r2SCAN+rVV10 predicts that PdBrF (R-3m) has an energy separation between the two highest valence bands of 0.00 eV.
r2SCAN gives Al10Si2O19 (Cmc21) an energy separation between the two highest valence bands of 0.09 eV.
r2SCAN predicts that RhCoTi2Li2Si2 (P-4m2) has an energy separation between the two highest valence bands of 0.09 eV.
r2SCAN predicts that ZnAgF3 (Cmcm) has an energy separation between the two highest valence bands of 0.00 eV.
r2SCAN gives La3SbO7 (P-1) an energy separation between the two highest valence bands of 0.01 eV.
r2SCAN predicts that InAsO3 (Pnma) has an energy separation between the two highest valence bands of 0.00 eV.
r2SCAN predicts that V2Zn3TeO10 (P21/c) has an energy separation between the two highest valence bands of 0.00 eV.
r2SCAN+rVV10 gives SnTl6Cl8 (R-3) an energy separation between the two highest valence bands of 0.66 eV.